Calculated properties

formula, system, theory, remark, total electron impact ionisation cross-section at 70 eV [Å²], total electron impact ionisation cross-section at 100 eV [Å²], total electron impact ionisation cross-section at 200 eV [Å²], total electron impact ionisation cross-section at 500 eV [Å²], total electron impact ionisation cross-section at 1000 eV [Å²]
gaseous TeCl(OSiMe3), name: chloro(trimethylsiloxo)tellurium, binary-encounter-Bethe (BEB) theory on Hartree-Fock orbitals with an ωB97M-V threshold, not checked against measurements, 20.4, 19.7, 15.3, 8.83, 5.31
gaseous IrH2F, name: fluorodihydridoiridium, binary-encounter-Bethe (BEB) theory on G0W0 levels//ωB97X-D3(BJ), not checked against measurements, 8.77, 8.71, 7.22, 4.43, 2.73
gaseous TiMe4, name: tetramethyltitanium, binary-encounter-Bethe (BEB) theory on G0W0 levels//ωB97X-D3(BJ), not checked against measurements, 18.0, 17.3, 13.6, 7.89, 4.77
gaseous SeMe(NHtBu), name: (tert-butylamido)(methyl)selenium, binary-encounter-Bethe (BEB) theory on Hartree-Fock orbitals with an ωB97M-V threshold, not checked against measurements, 19.9, 19.2, 15.0, 8.72, 5.26